| Formula | System | Theory | Remark | Result |
|---|---|---|---|---|
| reaction Ru(cymene)(tmm)* → Ru(cymene)* + tmm* on Ru(0001) precovered with 10.1 H per nm² | 1.59 nm² cell, cymene: p-cymene, tmm: trimethylenemethane | harmonic transition-state theory on r²SCAN+rVV10//rev-vdW-DF2 | the same calculation in rev-vdW-DF2 missed its lab check on clean surfaces' barriers; the search may have missed a lower arrangement of the layer; the path may rise further; only an estimate, as no saddle converged; may be too fast, as any rise to the separated fragments isn't counted | log10(k1/s⁻¹), forward step, T = 200 °C 11.1; log10(k1/s⁻¹), forward step, T = 300 °C 11.4; log10(k1/s⁻¹), forward step, T = 400 °C 11.6 |
| SiH2N(CH3)2* dissociation to SiHN(CH3)2* + H* on Si-terminated IrSi(011) (cell axes ordered b < a < c) | - | harmonic transition-state theory on optB88-vdW//rev-vdW-DF2 | the same calculation in rev-vdW-DF2 missed its lab check on barriers | log10(k1/s⁻¹), forward step, T = 200 °C 8.1; log10(k1/s⁻¹), forward step, T = 300 °C 8.9; log10(k1/s⁻¹), forward step, T = 400 °C 9.5; log10 kb (s⁻¹ per site, unit coverages) at 300 °C 7.2 |
| *POF3 → *PF3 + *O over Rh(211) | - | harmonic transition-state theory on RPBE//rev-vdW-DF2 | - | log10(k1/s⁻¹), forward step, T = 200 °C 12.2; log10(k1/s⁻¹), forward step, T = 300 °C 12.3; log10(k1/s⁻¹), forward step, T = 400 °C 12.4; log10 kb (s⁻¹ per site, unit coverages) at 300 °C 4.1; common logarithm of the reaction probability per molecule striking the surface from the gas at 300 °C -5.2 |
| reaction SiH3CH2CHCH2* → CH2CHCH2* + SiH3* on Si-terminated PtSi(011) (axes b < a < c) | - | harmonic transition-state theory on RPBE//rev-vdW-DF2 | - | log10(k1/s⁻¹), forward step, T = 200 °C 1.9; log10(k1/s⁻¹), forward step, T = 300 °C 3.9; log10(k1/s⁻¹), forward step, T = 400 °C 5.3; log10 kb (s⁻¹ per site, unit coverages) at 300 °C -0.8; common logarithm of the reaction probability per molecule striking the surface from the gas at 300 °C -7.9 |